Computed values

amorphous ternary oxide containing indium and zinc in a mole ratio of 1 to 3, nearest metal to an H on metal at interstitial H (charge -1) | LAK on r²SCAN geometries (remark: such values missed their lab check; a learned potential made the glass; some sites may ionize in a larger cell; some sites aren't minima in HSE06; some sites include a lasting rearrangement of the glass; most sites probably have a lower form) | size of the quadrupole coupling C_Q of ⁶⁷Zn (mean over 26 sites where that is Zn): 17.7 MHz | size of the quadrupole coupling C_Q of ⁶⁷Zn (lowest of 26 sites where that is Zn): 7.3 MHz | size of the quadrupole coupling C_Q of ⁶⁷Zn (highest of 26 sites where that is Zn): 45.0 MHz | scatter (1σ) of the size of the quadrupole coupling C_Q of ⁶⁷Zn (over 26 sites where that is Zn): 7.7 MHz | size of the quadrupole coupling C_Q of ⁶⁷Zn (mean over the 20 sites where it's bonded to 3 O and 1 H): 18.3 MHz | size of the quadrupole coupling C_Q of ⁶⁷Zn (mean over the 5 sites where it's bonded to 4 O and 1 H): 15.9 MHz
amorphous ternary oxide containing indium and zinc in a mole ratio of 1 to 1, metal atom (of those within 4 Å) whose 1s level changes most at interstitial H (charge +1) | HSE06 on r²SCAN geometries (remark: such values missed their lab check; a learned potential made the glass; some sites aren't minima in HSE06; some sites include a lasting rearrangement of the glass) | size of the quadrupole coupling C_Q of ⁶⁷Zn (mean over 14 sites where that is Zn): 28.2 MHz | size of the quadrupole coupling C_Q of ⁶⁷Zn (lowest of 14 sites where that is Zn): 10.5 MHz | size of the quadrupole coupling C_Q of ⁶⁷Zn (highest of 14 sites where that is Zn): 54.7 MHz | scatter (1σ) of the size of the quadrupole coupling C_Q of ⁶⁷Zn (over 14 sites where that is Zn): 12.9 MHz